Computed values

AlB2-type NbB2 [P6/mmm] | DFT-r2SCAN | smallest principal value of the phonon-limited resistivity tensor at 300 K: 9.90 uOhm cm | ratio of the largest to the smallest principal resistivity: 1.01 | r2SCAN electron-phonon resistivity at 77 K in the Ziman approximation: 0.94 uOhm cm | temperature coefficient of the phonon-limited resistivity at 300 K in r2SCAN: 0.437 % per K | electron transport lifetime τ$_{tr}$ at 300 K (Drude model, r2SCAN): 6.6 fs | unscreened plasma frequency ω$_{p}$ from the r²SCAN functional: 8.66 eV
LiNiAlSi [#216] | DFT-PBEsol | smallest principal value of the phonon-limited resistivity tensor at 300 K: 14.82 uOhm cm | ratio of the largest to the smallest principal resistivity: 1.00 | phonon contribution to the electrical resistivity at 77 K (Ziman formula): 2.00 uOhm cm | temperature coefficient of the phonon-limited resistivity at 300 K: 0.38 % per K | electron momentum relaxation time at 300 K (Drude model): 18.2 fs | DFT-PBEsol intraband plasma frequency: 4.26 eV
PtZnGa [#216] | DFT-PBEsol | smallest principal value of the phonon-limited resistivity tensor at 300 K: 8.74 uOhm cm | ratio of the largest to the smallest principal resistivity: 1.00 | resistivity of a square wire of width 8 nm at 300 K: 20.6 uOhm cm
rock-salt zirconium monocarbide | DFT-PBEsol | smallest principal value of the phonon-limited resistivity tensor at 300 K: 16.07 uOhm cm | ratio of the largest to the smallest principal resistivity: 1.00 | resistivity of a square wire of width 8 nm at 300 K: 44.0 uOhm cm
YCu3Al2 [Cmmm] | DFT-r2SCAN | smallest principal value of the phonon-limited resistivity tensor at 300 K: 10.19 uOhm cm | ratio of the largest to the smallest principal resistivity: 1.19 | r2SCAN electron-phonon resistivity at 77 K in the Ziman approximation: 1.61 uOhm cm | temperature coefficient of the phonon-limited resistivity at 300 K in r2SCAN: 0.373 % per K | electron transport lifetime τ$_{tr}$ at 300 K (Drude model, r2SCAN): 13.9 fs | unscreened plasma frequency ω$_{p}$ from the r²SCAN functional: 5.58 eV
Mg$_{2}$IrPt [#225] | DFT-PBEsol | smallest principal value of the phonon-limited resistivity tensor at 300 K: 3.11 uOhm cm | ratio of the largest to the smallest principal resistivity: 1.00 | phonon contribution to the electrical resistivity at 77 K (Ziman formula): 0.60 uOhm cm | temperature coefficient of the phonon-limited resistivity at 300 K: 0.36 % per K | electron momentum relaxation time at 300 K (Drude model): 33.3 fs | DFT-PBEsol intraband plasma frequency: 6.88 eV
TcRh$_{2}$ [#166] | DFT-PBEsol | smallest principal value of the phonon-limited resistivity tensor at 300 K: 8.79 uOhm cm | ratio of the largest to the smallest principal resistivity: 2.37 | phonon contribution to the electrical resistivity at 77 K (Ziman formula): 1.42 uOhm cm | temperature coefficient of the phonon-limited resistivity at 300 K: 0.37 % per K | electron momentum relaxation time at 300 K (Drude model): 7.5 fs | DFT-PBEsol intraband plasma frequency: 7.75 eV
Sc$_{3}$SnB [#221] | DFT-PBEsol | smallest principal value of the phonon-limited resistivity tensor at 300 K: 53.67 uOhm cm | ratio of the largest to the smallest principal resistivity: 1.00 | phonon contribution to the electrical resistivity at 77 K (Ziman formula): 6.16 uOhm cm | temperature coefficient of the phonon-limited resistivity at 300 K: 0.41 % per K | electron momentum relaxation time at 300 K (Drude model): 33.9 fs | DFT-PBEsol intraband plasma frequency: 1.64 eV
LaZn$_{2}$Al$_{2}$ [#139] | DFT-PBEsol | smallest principal value of the phonon-limited resistivity tensor at 300 K: 11.55 uOhm cm | ratio of the largest to the smallest principal resistivity: 2.18 | resistivity of a square wire of width 8 nm at 300 K: 32.4 uOhm cm
LiPt$_{2}$Be [#225] | DFT-PBEsol | smallest principal value of the phonon-limited resistivity tensor at 300 K: 2.53 uOhm cm | ratio of the largest to the smallest principal resistivity: 1.00 | phonon contribution to the electrical resistivity at 77 K (Ziman formula): 0.36 uOhm cm | temperature coefficient of the phonon-limited resistivity at 300 K: 0.40 % per K | electron momentum relaxation time at 300 K (Drude model): 32.9 fs | DFT-PBEsol intraband plasma frequency: 7.68 eV
Pt2CuAg [R-3m] | DFT-PBEsol | smallest principal value of the phonon-limited resistivity tensor at 300 K: 3.26 uOhm cm | ratio of the largest to the smallest principal resistivity: 1.50 | phonon contribution to the electrical resistivity at 77 K (Ziman formula): 0.63 uOhm cm | temperature coefficient of the phonon-limited resistivity at 300 K: 0.35 % per K | electron momentum relaxation time at 300 K (Drude model): 28.6 fs | DFT-PBEsol intraband plasma frequency: 6.83 eV
dihafnium sulfide [#194] | DFT-PBEsol | smallest principal value of the phonon-limited resistivity tensor at 300 K: 38.74 uOhm cm | ratio of the largest to the smallest principal resistivity: 1.14 | phonon contribution to the electrical resistivity at 77 K (Ziman formula): 7.11 uOhm cm | temperature coefficient of the phonon-limited resistivity at 300 K: 0.36 % per K | electron momentum relaxation time at 300 K (Drude model): 11.9 fs | DFT-PBEsol intraband plasma frequency: 3.12 eV